DFT results

| Compound | Space group | Theory | Result |
|---|---|---|---|
| Mg₂Rh₄Ga₃ | #12 | DFT (r2SCAN) | optical absorption per unit volume of a small spherical particle in water between 400 and 700 nm 18 μm²/μm³; optical absorption per unit volume of a small spherical particle in water between 700 and 1350 nm 6.9 μm²/μm³ |
| CrSbF₄ | #31 | r2SCAN+U | electron effective mass 2.30 m_e |
| PdInSn₃ | #12 | DFT (r2SCAN) | L* value 89; color coordinate a* 0.00; CIE 1976 b* coordinate 0.00; C*_ab 0.00 |
| CsNaTcCl6 | P-31c | r2SCAN+rVV10 shifted to the HSE06 gap | direct optical absorption onset E_onset at 1 μm⁻¹ 3.51 eV; calculated absorption onset relative to the band gap 0.10 eV; direct optical absorption onset E_onset at 10 μm⁻¹ 4.39 eV; α at 589 nm (direct transitions only) 0.00 per μm; ideal solar cell efficiency η (thickness L = 0.5 μm, direct absorption) 0.8 % |
| Rb₂RhI₂Br₄ | #69 | r2SCAN+rVV10 | net magnetization 0.11 μB/atom |
| YInSnCl₆ | #149 | r2SCAN+rVV10 | mean atomic volume 31.7 Å³ per atom |
| NpTeCl₉ | #2 | r2SCAN+rVV10 | formation energy from the elements -1.28 eV per atom |
| NbVMn₄ | #216 | DFT (r2SCAN) | Fermi-level density of states 0.71 per eV per atom |